- trigonal Ta3C2S2 in P-3m1: r2SCAN cell volume per atom 15 Å³/atom
- Bi2PtO4 in P4/ncc: r²SCAN+rVV10 cell volume per atom 16 Å³/atom
- monoclinic CdBeSeS in Cc: HSE06 calculated smallest valence-to-conduction band separation at the same k-point 3.05 eV
- cubic AlTi7N8 in Fm-3m, (100) slab: r2SCAN surface energy 1.5 J/m^2